Formula	Space group	Case	Functional	net magnetization [μB per atom]
CuGe2MnY	I-4m2	-	HSE06	0.80
HfV3S3Se5	P3m1	on the lattice of HfSn3S3Se5	r²SCAN+D3(BJ)	0.27
Fe4Nb	I4/mmm	-	SCAN	1.75
PtS2Se2V	P3m1	-	HSE06+D3(BJ)	0.17